{"compound": "Ga2GeSiO7", "space_group": "Cm", "method": "SCAN", "remark": "doubtful", "directionally averaged hole effective mass (harmonic mean) [m0]": 2.200}
{"compound": "CaSrAsI", "space_group": "Pmm2", "system": "+1% isotropic strain within the (001) plane", "method": "DFT (r2SCAN)", "directionally averaged hole effective mass (harmonic mean) [m0]": 0.890}
{"compound": "ordered GaP0.6Sb0.4", "space_group": "R3m", "method": "WC", "V/N [Å³ per atom]": 23.8}
{"compound": "HfSnSe4", "space_group": "Cmmm", "method": "revTPSS", "calculated band gap [eV]": 0.00}
{"compound": "AlPO4", "space_group": "I-4", "system": "+2% biaxial strain in the (001) plane", "method": "DFT (r2SCAN)", "strain-induced change in total energy [meV atom⁻¹]": 1.320, "half-trace of the in-plane stress tensor (compression negative) [GPa]": 0.682}
{"compound": "ScB5P6", "space_group": "Amm2", "method": "rev-vdW-DF2", "D(E) averaged from about 0.4 eV below to about 0.4 eV above EF [states/eV per atom]": 0.210}
{"compound": "ordered Al0.5In0.5N", "space_group": "R-3m", "system": "cell parameters taken from ScInN2", "method": "DFT (PBEsol)", "lowest Γ-point phonon frequency excluding acoustic modes (imaginary reported as negative) [cm^-1]": 128.8}
{"compound": "La3BaP3S", "space_group": "P-6m2", "method": "PET-OMat-S (machine-learned potential)", "lowest Γ-point phonon frequency excluding acoustic modes (imaginary reported as negative) [cm^-1]": 34.76}
{"compound": "MnSnO3", "space_group": "R3c", "system": "+2% biaxial strain in the (0001) plane, other dimensions held", "method": "DFT (PBEsol)", "half-trace of the in-plane stress tensor (compression negative) [GPa]": 7.970}
{"compound": "ordered Hg0.5Zn0.5Se", "space_group": "P3m1", "method": "SevenNet-l3i5 (machine-learned potential)", "Hill-averaged shear modulus GH [GPa]": 15.94, "polycrystalline Young's modulus (Hill) [GPa]": 43.09, "C11 [GPa]": 67.75, "C12 [GPa]": 38.43, "C13 [GPa]": 33.49, "C33 [GPa]": 90.25}
{"compound": "InAg2", "space_group": "P63/mmc", "method": "DFT (PBE)", "ΔEf [eV/atom]": -0.01}
{"compound": "PtPd2Ni5Si8", "space_group": "Pm", "system": "-3% biaxial strain in the (100) plane", "method": "DFT (PBEsol)", "V/N [Å³ per atom]": 12.5}
{"compound": "CrBr2", "space_group": "C2/m", "system": "1.5 GPa", "method": "rVV10", "remark": "not the ground state", "longest Br–neighbour distance in the first coordination sphere [Å]": 2.548, "dilatation ΔV/V [%]": -6.061}
{"compound": "InAl4P5", "space_group": "R3m", "system": "-2% uniaxial strain along [0001]", "method": "DFT (PBE)", "V/N [Å³ per atom]": 21.6}
{"compound": "CoGaO3", "space_group": "Pm-3m", "method": "SevenNet-l3i5 (machine-learned potential)", "lowest Γ-point phonon frequency excluding acoustic modes (imaginary reported as negative) [cm^-1]": -321.0}
{"compound": "ordered Sn0.125Si0.875C", "space_group": "Cm", "method": "DFT (PBEsol)", "directionally averaged hole effective mass (harmonic mean) [m0]": 0.685}